Mg2ScTaO6 [#146] / AM05 / directional harmonic mean hole mass ⟨1/m_h*⟩⁻¹ 2.057 mₑ
AuIn4AlSe8 [P-42m] / r2SCAN (remark: doubtful) / directional harmonic mean hole mass ⟨1/m_h*⟩⁻¹ 0.973 mₑ
AgBTeSe [#24] / r2SCAN (remark: doubtful) / directional harmonic mean hole mass ⟨1/m_h*⟩⁻¹ 0.282 mₑ
Zn7S6Se [#160] / PBEsol+D3(BJ) / directional harmonic mean hole mass ⟨1/m_h*⟩⁻¹ 0.427 mₑ